Crystal & Case & Functional & Result \\
\hline
gaseous AlMe(NHMe) & name: methyl(methylamido)aluminium & ωB97M-V//ωB97X-D3(BJ) & contribution of aluminum 3p atomic orbitals to the molecular orbital that loses an electron on vertical ionization 39 %; contribution of aluminum 3s atomic orbitals to the molecular orbital that loses an electron on vertical ionization 33 %; contribution of carbon 2p atomic orbitals to the molecular orbital that loses an electron on vertical ionization 12 %; weight of the vertical-ionisation hole orbital outside the span of the occupied free-atom shells 6 %; hole-orbital RMS radius (vertical ionisation) 1.8 Å \\
gaseous Al(SiH3)2 & name: bis(silyl)aluminium & ωB97M-V//ωB97X-D3(BJ) & contribution of aluminum 3p atomic orbitals to the molecular orbital that loses an electron on vertical ionization 50 %; contribution of aluminum 3s atomic orbitals to the molecular orbital that loses an electron on vertical ionization 18 %; contribution of silicon 3p atomic orbitals to the molecular orbital that loses an electron on vertical ionization 13 %; contribution of hydrogen 1s atomic orbitals to the molecular orbital that loses an electron on vertical ionization 9 %; weight of the vertical-ionisation hole orbital outside the span of the occupied free-atom shells 9 %; hole-orbital RMS radius (vertical ionisation) 2.1 Å \\